Calculated properties

| Crystal | Symmetry | Functional | Remark | Result |
|---|---|---|---|---|
| Sr3Nb2CS4 | P2/c | r²SCAN | - | magnetic moment 0.00 Bohr magnetons per atom |
| ScNbFe2SiP | P4/nmm | r²SCAN | - | bulk elastic modulus 159 GPa |
| Cs5AuSn4 | I-4 | r²SCAN | - | density ρ 4.49 g cm⁻³; energy above the convex hull of competing phases 37 meV/atom; E_coh 2.34 eV/atom |
| ZnNiTiO(PO4)2 | Pnma | r2SCAN+U | - | density ρ 3.84 g cm⁻³; energy above the convex hull of competing phases 44 meV/atom |
| Si6B7P7H36 | R3m | r²SCAN | - | formation energy from the elements -0.11 eV/atom |
| FePO4-II | - | r2SCAN+U | - | magnetic moment 0.00 Bohr magnetons per atom |
| Sr3Y2Si3 | P4/mbm | r²SCAN | - | cell volume per atom 28.6 Å³ per atom |
| Hf3P2S3 | P21/m | r2SCAN+rVV10 | - | density ρ 6.84 g cm⁻³; energy above the convex hull of competing phases 148 meV/atom; E_coh 5.99 eV/atom; D(EF) 0.06 per eV per atom |
| AlBN2 | R-3m | r²SCAN | - | magnetic moment 0.00 Bohr magnetons per atom |
| TaVI6 | Fdd2 | r²SCAN | the magnetic order is undecided | maximum on-site magnetic moment 2.54 μB; magnetic polarization J 0.07 T; lowest energy among non-FM spin configurations, referenced to FM 1 meV per magnetic atom |
| Mn2ZrGa | Fm-3m | r²SCAN | - | magnetic moment 1.45 Bohr magnetons per atom |
| FeGeTe3 | Pca21 | r2SCAN+rVV10 | - | density ρ 6.87 g cm⁻³; energy above the convex hull of competing phases 121 meV/atom; E_coh 3.27 eV/atom |
| Rb4MnCl6 | R-3c | r2SCAN+U+rVV10 | - | calculated E_gap 4.50 eV |
| AgRuS3 | Pca21 | r2SCAN+rVV10 | - | cell volume per atom 16.9 Å³ per atom |
| Hf3W2Tc4Zn | P4/mmm | a learned potential, on a structure that the potential relaxed and DFT didn't | - | MLIP-relaxed volume (no DFT relaxation) 16.37 Å³ per atom; MLIP formation energy (MLIP-relaxed structure, no DFT relaxation) -0.291 eV/atom; energy relative to competing phases from a machine-learning potential, on a geometry optimized with the potential but not with DFT 48 meV/atom |
| BaIn2Te2Se2 | Cccm | r2SCAN+rVV10 | - | cell volume per atom 34.7 Å³ per atom |
| GdCu3O3 | P2/c | r2SCAN+rVV10 | - | cell volume per atom 13.8 Å³ per atom |
| W3Se5S5 | P1 | HSE | - | calculated smallest direct band-gap energy Eg,dir 1.78 eV |
| Pd3InAs3 | P21 | r2SCAN+rVV10 | - | magnetic moment 0.00 Bohr magnetons per atom |
| TiNb2O3 | P4/mmm | r²SCAN | - | density ρ 6.47 g cm⁻³; energy above the convex hull of competing phases 20 meV/atom; E_coh 6.75 eV/atom; D(EF) 0.20 per eV per atom |
| KBe4P3 | P4/mmm | r²SCAN | - | bulk elastic modulus 56 GPa |
| ZrNbMoMn3 | P63mc | r²SCAN | - | shear modulus G 76 GPa; modulus of elasticity in tension 191 GPa |
| TlPd2TiO5 | Cmmm | r²SCAN | the magnetic order is undecided | magnetic moment 0.01 Bohr magnetons per atom |
| Lu2MnO3(CN2) | P-6m2 | r2SCAN+rVV10 | - | magnetisation with non-collinear order allowed 0.00 T; net magnetic moment per magnetic atom with unconstrained spin directions 0.00 μB |